Simulation summary

Formula, Space group, System, Theory, Charge-state transition level (0/-1) referenced to the VBM [eV], Charge-state transition level (0/-1) under the CBM [eV]
Sr3BN3, P4/mmm, Be on B's site, HSE06, 0.03, 1.30